formula; case; method; remark; thermochemical threshold at 0 K [eV]
neutral loss of C6H6 on electron ionization of gaseous Fe(C6H6)(C4H6) (products: Fe(C4H6)⁺ + C6H6 + 2 e⁻); ligand: butadiene; r2SCAN-D4//ωB97X-D3(BJ); "not checked against measurements; the double hybrid and the other functionals disagree"; 8.96
gas-phase dissociative ionization e⁻ + LaCp2Br → LaCpBr⁺ + Cp + 2 e⁻; -; r2SCAN-D4//ωB97X-D3(BJ); not checked against measurements; 9.39
gas-phase ion-pair formation e⁻ + Co(vtms)(CO)2(NO) → Co(vtms)(CO)(NO)⁻ + CO⁺ + e⁻; vtms: vinyltrimethylsilane; B2GP-PLYP-D3(BJ)//ωB97X-D3(BJ); "not checked against measurements; the double hybrid and the other functionals disagree"; 14.94
fragmentation of the vapor-phase BBr3(py) complex on electron capture into a BBr3⁻ ion and a pyridine molecule; py: pyridine; CCSD(T)//ωB97X-D3(BJ); not checked against measurements; 0.39
the gas-phase dissociative ionization e⁻ + PtF(acac) → PtF + acac⁺ (rearranged) + 2 e⁻; acac: acetylacetonato; ωB97M-V//ωB97X-D3(BJ); "not checked against measurements; far from the other functionals"; 11.89
gas-phase dissociative electron attachment e⁻ + TeMe(NEt2) → Te(NEt2)⁻ + CH3; -; ωB97M-V//ωB97X-D3(BJ); not checked against measurements; 0.41
the gas-phase dissociative ionization e⁻ + Se(NH2)(NEt2) → Se(NEt2) + NH2⁺ + 2 e⁻; -; ωB97M-V//ωB97X-D3(BJ); not checked against measurements; 13.29
gas-phase ion-pair formation e⁻ + HfEt(NMe2) → HfEt⁻ + NMe2⁺ (rearranged) + e⁻; -; r2SCAN-D4//ωB97X-D3(BJ); "not checked against measurements; the spin-orbit correction may lower a closed shell slightly too much"; 9.60